{"compound": "ordered Ta0.5Nb0.5MnCo2", "space_group": "P4/mmm", "method": "DFT (PBEsol)", "phonon contribution to the resistivity at T = 300 K along the best-conducting axis [μΩ-cm]": 15.85, "average phonon-limited current spin polarization [%]": -29, "abs(mean current spin polarization), e–ph scattering only [%]": 29, "maximum spin polarization of the phonon-limited current over all directions [%]": 29}
{"compound": "Co4Ni4Cu", "space_group": "I4/mmm", "method": "DFT (PBEsol)", "phonon contribution to the resistivity at T = 300 K along the best-conducting axis [μΩ-cm]": 2.33, "average phonon-limited current spin polarization [%]": 94, "abs(mean current spin polarization), e–ph scattering only [%]": 94, "maximum spin polarization of the phonon-limited current over all directions [%]": 95}
{"compound": "fluorite-type copper dialuminide", "method": "DFT (PBEsol)", "phonon contribution to the resistivity at T = 300 K along the best-conducting axis [μΩ-cm]": 3.90, "ratio of the largest to the smallest principal resistivity": 1.00, "electron-phonon resistivity at 77 K in the Ziman approximation [μΩ-cm]": 0.36, "phonon-limited temperature coefficient of resistivity α (300 K) [% per K]": 0.402, "τ_Drude(300 K) [fs]": 19.2, "DFT-PBEsol intraband plasma frequency [eV]": 8.07}
{"compound": "TiGeSi", "space_group": "C2/c", "method": "DFT (r2SCAN)", "phonon contribution to the resistivity at T = 300 K along the best-conducting axis [μΩ-cm]": 12.13}
{"compound": "HoNbB4", "space_group": "P6/mmm", "method": "DFT (PBEsol)", "phonon contribution to the resistivity at T = 300 K along the best-conducting axis [μΩ-cm]": 6.34, "ratio of the largest to the smallest principal resistivity": 2.11, "electron-phonon resistivity at 77 K in the Ziman approximation [μΩ-cm]": 0.50, "phonon-limited temperature coefficient of resistivity α (300 K) [% per K]": 0.512, "τ_Drude(300 K) [fs]": 31.9, "DFT-PBEsol intraband plasma frequency [eV]": 4.46}
{"compound": "Y2Mn2Co15", "space_group": "R-3m", "method": "DFT (PBEsol)", "phonon contribution to the resistivity at T = 300 K along the best-conducting axis [μΩ-cm]": 25.01, "average phonon-limited current spin polarization [%]": 89, "abs(mean current spin polarization), e–ph scattering only [%]": 89, "maximum spin polarization of the phonon-limited current over all directions [%]": 90}
{"compound": "Mg2NiZnGeSi", "space_group": "Pmm2", "system": "spin-orbit: if heavy", "method": "DFT (r2SCAN)", "phonon contribution to the resistivity at T = 300 K along the best-conducting axis [μΩ-cm]": 8.64, "ratio of the largest to the smallest principal resistivity": 2.07, "ρph(77 K) from Ziman's formula (r2SCAN, with any SOC correction) [μΩ-cm]": 1.55, "(1/ρ)(dρ/dT) of the phonon-limited resistivity at 300 K in r2SCAN with any SOC correction [% per K]": 0.374, "electron Drude lifetime τD at T = 300 K from r2SCAN, with spin–orbit correction if any [fs]": 16.0, "plasma frequency (r2SCAN, with any SOC correction) [eV]": 5.27}
{"compound": "Ti3C2Cl", "space_group": "P-3m1", "method": "DFT (PBEsol)", "phonon contribution to the resistivity at T = 300 K along the best-conducting axis [μΩ-cm]": 30.70, "ratio of the largest to the smallest principal resistivity": 1.19, "electron-phonon resistivity at 77 K in the Ziman approximation [μΩ-cm]": 3.13, "phonon-limited temperature coefficient of resistivity α (300 K) [% per K]": 0.425, "τ_Drude(300 K) [fs]": 12.1, "DFT-PBEsol intraband plasma frequency [eV]": 3.53}
{"compound": "Rb2KAg9Au6", "space_group": "Cmmm", "method": "DFT (r2SCAN)", "phonon contribution to the resistivity at T = 300 K along the best-conducting axis [μΩ-cm]": 10.66}
{"compound": "Zr5Al2SiN", "space_group": "C2/m", "method": "DFT (PBEsol)", "phonon contribution to the resistivity at T = 300 K along the best-conducting axis [μΩ-cm]": 109.56, "ratio of the largest to the smallest principal resistivity": 2.38, "electron-phonon resistivity at 77 K in the Ziman approximation [μΩ-cm]": 31.15, "phonon-limited temperature coefficient of resistivity α (300 K) [% per K]": 0.358, "τ_Drude(300 K) [fs]": 5.1, "DFT-PBEsol intraband plasma frequency [eV]": 2.38}
{"compound": "MnAg3", "space_group": "P4/nmm", "method": "DFT (PBEsol)", "phonon contribution to the resistivity at T = 300 K along the best-conducting axis [μΩ-cm]": 9.71, "abs(mean current spin polarization), e–ph scattering only [%]": 0.00, "maximum spin polarization of the phonon-limited current over all directions [%]": 0.00}
{"compound": "Sc2SnN", "space_group": "P63/mmc", "method": "DFT (PBEsol)", "phonon contribution to the resistivity at T = 300 K along the best-conducting axis [μΩ-cm]": 10.26, "ratio of the largest to the smallest principal resistivity": 4.51, "electron-phonon resistivity at 77 K in the Ziman approximation [μΩ-cm]": 1.37, "phonon-limited temperature coefficient of resistivity α (300 K) [% per K]": 0.417, "τ_Drude(300 K) [fs]": 21.9, "DFT-PBEsol intraband plasma frequency [eV]": 4.01}
{"compound": "SrCoSiH", "space_group": "P4/nmm", "system": "spin-orbit: if heavy", "method": "DFT (r2SCAN)", "phonon contribution to the resistivity at T = 300 K along the best-conducting axis [μΩ-cm]": 24.01, "ratio of the largest to the smallest principal resistivity": 1.98, "ρph(77 K) from Ziman's formula (r2SCAN, with any SOC correction) [μΩ-cm]": 3.03, "(1/ρ)(dρ/dT) of the phonon-limited resistivity at 300 K in r2SCAN with any SOC correction [% per K]": 0.412, "electron Drude lifetime τD at T = 300 K from r2SCAN, with spin–orbit correction if any [fs]": 26.5, "plasma frequency (r2SCAN, with any SOC correction) [eV]": 2.53}
{"compound": "Na2AgAl4Si2", "space_group": "P4/nmm", "system": "spin-orbit: if heavy", "method": "DFT (r2SCAN)", "phonon contribution to the resistivity at T = 300 K along the best-conducting axis [μΩ-cm]": 16.90, "ratio of the largest to the smallest principal resistivity": 306.17, "ρph(77 K) from Ziman's formula (r2SCAN, with any SOC correction) [μΩ-cm]": 3.51, "(1/ρ)(dρ/dT) of the phonon-limited resistivity at 300 K in r2SCAN with any SOC correction [% per K]": 0.380, "electron Drude lifetime τD at T = 300 K from r2SCAN, with spin–orbit correction if any [fs]": 19.0, "plasma frequency (r2SCAN, with any SOC correction) [eV]": 3.19}
{"compound": "ordered Sr0.5Ca0.5NiH3", "space_group": "Fm-3m", "method": "DFT (PBEsol)", "phonon contribution to the resistivity at T = 300 K along the best-conducting axis [μΩ-cm]": 3.29, "ratio of the largest to the smallest principal resistivity": 1.00, "electron-phonon resistivity at 77 K in the Ziman approximation [μΩ-cm]": 0.18, "phonon-limited temperature coefficient of resistivity α (300 K) [% per K]": 0.751, "τ_Drude(300 K) [fs]": 57.6, "DFT-PBEsol intraband plasma frequency [eV]": 5.08}
{"compound": "Ir3Bi2S2", "space_group": "R-3m", "method": "DFT (PBEsol)", "phonon contribution to the resistivity at T = 300 K along the best-conducting axis [μΩ-cm]": 27.75, "ratio of the largest to the smallest principal resistivity": 1.16, "electron-phonon resistivity at 77 K in the Ziman approximation [μΩ-cm]": 6.55, "phonon-limited temperature coefficient of resistivity α (300 K) [% per K]": 0.345, "τ_Drude(300 K) [fs]": 12.8, "DFT-PBEsol intraband plasma frequency [eV]": 3.54}
{"compound": "Cu4AlSi", "space_group": "C2/m", "method": "DFT (r2SCAN)", "phonon contribution to the resistivity at T = 300 K along the best-conducting axis [μΩ-cm]": 6.71}
{"compound": "Sc2AsSe", "space_group": "R-3m", "method": "DFT (PBEsol)", "phonon contribution to the resistivity at T = 300 K along the best-conducting axis [μΩ-cm]": 16.97, "ratio of the largest to the smallest principal resistivity": 1.17, "electron-phonon resistivity at 77 K in the Ziman approximation [μΩ-cm]": 2.16, "phonon-limited temperature coefficient of resistivity α (300 K) [% per K]": 0.376, "τ_Drude(300 K) [fs]": 12.1, "DFT-PBEsol intraband plasma frequency [eV]": 4.77}
{"compound": "NaNiGa2Al4", "space_group": "P4/mmm", "method": "DFT (PBEsol)", "phonon contribution to the resistivity at T = 300 K along the best-conducting axis [μΩ-cm]": 9.00, "ratio of the largest to the smallest principal resistivity": 1.80, "electron-phonon resistivity at 77 K in the Ziman approximation [μΩ-cm]": 1.37, "phonon-limited temperature coefficient of resistivity α (300 K) [% per K]": 0.381, "τ_Drude(300 K) [fs]": 13.7, "DFT-PBEsol intraband plasma frequency [eV]": 5.82}
{"compound": "TiMn2Co6Si3", "space_group": "Immm", "method": "DFT (PBEsol)", "phonon contribution to the resistivity at T = 300 K along the best-conducting axis [μΩ-cm]": 29.16, "average phonon-limited current spin polarization [%]": 100, "abs(mean current spin polarization), e–ph scattering only [%]": 100, "maximum spin polarization of the phonon-limited current over all directions [%]": 100}
{"compound": "FeCoNi6", "space_group": "Fm-3m", "method": "DFT (PBEsol)", "phonon contribution to the resistivity at T = 300 K along the best-conducting axis [μΩ-cm]": 2.08, "average phonon-limited current spin polarization [%]": 93, "abs(mean current spin polarization), e–ph scattering only [%]": 93, "maximum spin polarization of the phonon-limited current over all directions [%]": 93}
{"compound": "Na5Ca2LaN2", "space_group": "P-3m1", "system": "spin-orbit: if heavy", "method": "DFT (r2SCAN)", "phonon contribution to the resistivity at T = 300 K along the best-conducting axis [μΩ-cm]": 4.51, "ratio of the largest to the smallest principal resistivity": 160.16, "ρph(77 K) from Ziman's formula (r2SCAN, with any SOC correction) [μΩ-cm]": 1.15, "(1/ρ)(dρ/dT) of the phonon-limited resistivity at 300 K in r2SCAN with any SOC correction [% per K]": 0.362, "electron Drude lifetime τD at T = 300 K from r2SCAN, with spin–orbit correction if any [fs]": 42.0, "plasma frequency (r2SCAN, with any SOC correction) [eV]": 4.16}
{"compound": "Y4C12P3", "space_group": "P-3m1", "system": "spin-orbit: if heavy", "method": "DFT (r2SCAN)", "phonon contribution to the resistivity at T = 300 K along the best-conducting axis [μΩ-cm]": 18.51, "ratio of the largest to the smallest principal resistivity": 3.97, "ρph(77 K) from Ziman's formula (r2SCAN, with any SOC correction) [μΩ-cm]": 3.13, "(1/ρ)(dρ/dT) of the phonon-limited resistivity at 300 K in r2SCAN with any SOC correction [% per K]": 0.423, "electron Drude lifetime τD at T = 300 K from r2SCAN, with spin–orbit correction if any [fs]": 15.3, "plasma frequency (r2SCAN, with any SOC correction) [eV]": 3.61}
{"compound": "ScZr2N3", "space_group": "I4/mmm", "system": "spin-orbit: if heavy", "method": "DFT (r2SCAN)", "phonon contribution to the resistivity at T = 300 K along the best-conducting axis [μΩ-cm]": 12.82, "ratio of the largest to the smallest principal resistivity": 1.32, "ρph(77 K) from Ziman's formula (r2SCAN, with any SOC correction) [μΩ-cm]": 1.01, "(1/ρ)(dρ/dT) of the phonon-limited resistivity at 300 K in r2SCAN with any SOC correction [% per K]": 0.450, "electron Drude lifetime τD at T = 300 K from r2SCAN, with spin–orbit correction if any [fs]": 7.2, "plasma frequency (r2SCAN, with any SOC correction) [eV]": 6.97}
{"compound": "tau-manganese aluminum", "space_group": "P4/mmm", "method": "DFT (PBEsol)", "phonon contribution to the resistivity at T = 300 K along the best-conducting axis [μΩ-cm]": 13.68, "abs(mean current spin polarization), e–ph scattering only [%]": 0.00, "maximum spin polarization of the phonon-limited current over all directions [%]": 0.00}
{"compound": "Fe2NiPd", "space_group": "P4/mmm", "method": "DFT (PBEsol)", "phonon contribution to the resistivity at T = 300 K along the best-conducting axis [μΩ-cm]": 2.66, "average phonon-limited current spin polarization [%]": 87, "abs(mean current spin polarization), e–ph scattering only [%]": 87, "maximum spin polarization of the phonon-limited current over all directions [%]": 88}
{"compound": "FeNi6Zn", "space_group": "Fm-3m", "method": "DFT (PBEsol)", "phonon contribution to the resistivity at T = 300 K along the best-conducting axis [μΩ-cm]": 3.70, "average phonon-limited current spin polarization [%]": 75, "abs(mean current spin polarization), e–ph scattering only [%]": 75, "maximum spin polarization of the phonon-limited current over all directions [%]": 75}
{"compound": "cubic dizirconium carbide", "method": "DFT (PBEsol)", "phonon contribution to the resistivity at T = 300 K along the best-conducting axis [μΩ-cm]": 16.10, "ratio of the largest to the smallest principal resistivity": 1.00, "electron-phonon resistivity at 77 K in the Ziman approximation [μΩ-cm]": 1.61, "phonon-limited temperature coefficient of resistivity α (300 K) [% per K]": 0.424, "τ_Drude(300 K) [fs]": 32.9, "DFT-PBEsol intraband plasma frequency [eV]": 3.04}
{"compound": "MgFeCo2", "space_group": "Fm-3m", "method": "DFT (PBEsol)", "phonon contribution to the resistivity at T = 300 K along the best-conducting axis [μΩ-cm]": 9.93, "average phonon-limited current spin polarization [%]": 81, "abs(mean current spin polarization), e–ph scattering only [%]": 81, "maximum spin polarization of the phonon-limited current over all directions [%]": 81}
{"compound": "RuRh3Be16Al4", "space_group": "P3m1", "method": "DFT (PBEsol)", "phonon contribution to the resistivity at T = 300 K along the best-conducting axis [μΩ-cm]": 16.88, "ratio of the largest to the smallest principal resistivity": 2.29, "electron-phonon resistivity at 77 K in the Ziman approximation [μΩ-cm]": 0.99, "phonon-limited temperature coefficient of resistivity α (300 K) [% per K]": 0.536, "τ_Drude(300 K) [fs]": 38.2, "DFT-PBEsol intraband plasma frequency [eV]": 2.48}
{"compound": "V4NiB4", "space_group": "C2/m", "method": "DFT (PBEsol)", "phonon contribution to the resistivity at T = 300 K along the best-conducting axis [μΩ-cm]": 21.06, "ratio of the largest to the smallest principal resistivity": 1.69, "electron-phonon resistivity at 77 K in the Ziman approximation [μΩ-cm]": 1.18, "phonon-limited temperature coefficient of resistivity α (300 K) [% per K]": 0.470, "τ_Drude(300 K) [fs]": 18.9, "DFT-PBEsol intraband plasma frequency [eV]": 3.25}
{"compound": "half-Heusler MnNiAs", "method": "DFT (PBEsol)", "phonon contribution to the resistivity at T = 300 K along the best-conducting axis [μΩ-cm]": 14.12, "average phonon-limited current spin polarization [%]": 100, "abs(mean current spin polarization), e–ph scattering only [%]": 100, "maximum spin polarization of the phonon-limited current over all directions [%]": 100}